1. Mg1 O3 Zn2 [Imm2]: r²SCAN, for one domain at 0 K magnitude of d_33 along [001] 0.0 pC/N
2. Au3 K1 Sn3 [Pmmn]: r2SCAN total magnetic moment per atom 0.0 μ_B/atom
3. fluorcaphite (SrCa4(PO4)3F): HSE06 theoretical energy band gap 7.5 eV
4. WRu3 [P-6m2]: r²SCAN+rVV10 total magnetic moment per atom 0.0 μ_B/atom
5. F7 Rb2 Te1 [C2/c], (31-2) facet: r2SCAN surface energy per unit area 0.1 J m-2
6. Li1 O6 Ti3 [C2/m]: r2SCAN G 83 GPa, E-modulus 213 GPa
7. Cr4GaAlC2 [P-6m2]: r2SCAN G 127 GPa, E-modulus 304 GPa
8. BeTe [F-43m]: r2SCAN κ_L along the highest-κ direction at 300 K (r2SCAN, BTE) 77.28 W/m·K
9. O16 Sr2 Zr7 [R-3], temperature: 300, grain: 20, mass of: Sr, mass: 40.1: Boltzmann equation in the hybrid HSE06, with Sr's mass set to 40.1 HSE06 mean phonon thermal conductivity κ_ph from the Boltzmann transport equation for 20 nm grains at 300 K with the mass of one atomic species altered 2.72 W/m·K
10. O6 V1 Y3 [R-3]: r²SCAN+U (remark: without scattering by spins) lattice thermal conductivity along the a axis at 300 K from the Boltzmann transport equation with r2SCAN+U 4.58 W/m·K, κ_lat,b (300 K, BTE, r²SCAN+U) 4.58 W/m·K, r²SCAN+U Boltzmann transport lattice thermal conductivity κ_lat along [001] at 300 K 4.34 W/m·K, phonon thermal conductivity κ_ph in the direction where it is highest, from the Boltzmann equation with r2SCAN+U at 300 K 4.58 W/m·K, average lattice thermal conductivity of the isotopically pure crystal at 300 K (BTE, r2SCAN+U) 4.50 W/m·K
11. Ta7 W5 [P4/mmm]: r2SCAN ΔE_f -0.1 eV/atom
12. β-tellurium trioxide, wavelength: 193, thickness: 2000, diameter: 80, bias: 5, gap: HSE06, bands: semilocal: HSE06, with r²SCAN's spin-orbit correction theoretical band gap energy E_g of the photodiode material 2.94 eV
13. Cd1 O3 Zn2 [Cc]: B3LYP total magnetic moment per atom 0.0 μ_B/atom
14. Bi2 Pt3 Sn1 [Cmcm]: r2SCAN ΔE_f -0.4 eV/atom
15. Nb3 Ta1 Te8 [P2/m]: vdW-DF3-opt2 ΔE_f -0.4 eV/atom
16. Cu1 S3 Ti1 Tl1 [P2_1/m]: r²SCAN+rVV10 total magnetic moment per atom 0.0 μ_B/atom
17. Cl6 Fe1 Zr1 [P-31c]: r²SCAN+U+rVV10 calculated density 2.98 g/cm^3, energy relative to the most stable decomposition products -5 meV/atom
18. Ba8 Nb4 O24 Ti3 [P3m1]: r2SCAN total magnetic moment per atom 0.0 μ_B/atom
19. Cs1 Cu5 S3 [Pmma]: r2SCAN compression modulus 41 GPa
20. pyroxene NaMnGe2O6: r2SCAN cell volume per atom 12 A^3/atom
21. Ga1 Mn3 V2 [P-3m1], (01-11) facet: r2SCAN surface energy per unit area 1.9 J m-2
22. C2 Ho2 Te1 [C2/m], temperature: 300: r2SCAN r2SCAN BTE 4ph share of heat-carrying phonon scattering at T = 300 K 14.0 %, phonon mean-free-path at a normalised accumulated thermal conductivity of 0.5 at 300 K (Peierls–Boltzmann equation, r²SCAN) 22.3 nm
23. BaLaSn [I4/mmm]: PBEsol calculated density 5.74 g/cm^3, energy relative to the most stable decomposition products 55 meV/atom, electronic DOS g(E_F) 0.79 per eV per atom
24. Au2 La5 [C2/c], (11-1) facet: r2SCAN surface energy per unit area 0.8 J m-2